1. PbScS2 (P4/mmm, #123): PET-OMAD-S (machine-learned potential) energy of mixing from ScS and PbS in the Fm-3m structure 251.9 meV/atom